{"formula": "initially adsorbate-free Al(110) slab with O added at an areal density of 6.7 nm⁻²", "case": "recoil ejection of Al from the surface, one trajectory following a 8.683 eV push of Al directly away from the surface along its normal, 7 Al-Al and 4 Al-O bonds holding it, 1.75 Å beneath the uppermost atom, 0.90 nm² cell at 0 K", "xc": "r²SCAN molecular dynamics", "upward displacement of the Al atom at 67.09 fs [Å]": 3.56, "upward displacement of the Al atom at 84.18 fs [Å]": 4.08, "upward displacement of the Al atom at 99.18 fs [Å]": 4.50}